Simulation summary

Formula  Symmetry  Case  Theory  Result
Hf3ZrFe4Cu2  P1  -  DFT-r2SCAN  mean density of states in a window of roughly ±0.4 eV centred on E<sub>F</sub> 0.961 states/eV per atom; ΔH<sub>mix</sub> relative to Zr<sub>2</sub>Fe<sub>2</sub>Cu (C2/c) and Hf<sub>2</sub>Fe<sub>2</sub>Cu (C2/c) 0.620 meV per atom
Ba2Zn  I4/mmm  (110) surface, 14.3 Å film  DFT-PBEsol  calculated band gap E<sub>g</sub> 0.00 eV